Computed values

Y2Cd3Si2 (C2/m)
functional: PBEsol
wavenumber of the lowest-lying optical phonon at the Brillouin zone centre (negative if imaginary): 73.41 cm-1

Nb8AlCr3Mo4 (Pm-3m)
functional: MACE-MPA-0 (machine-learned potential)
wavenumber of the lowest-lying optical phonon at the Brillouin zone centre (negative if imaginary): 119.4 cm-1